Computed values

MnPdF5 (P-1) / HSE / calculated direct gap E_g^dir: 2.88 eV
Cs7Co2O6(O2)2 (Fmmm) / r2SCAN+U / maximum on-site magnetic moment: 2.82 μB / μ_0M: 0.29 T / energy by which FM order is favored over the best competing order: 12 meV per magnetic atom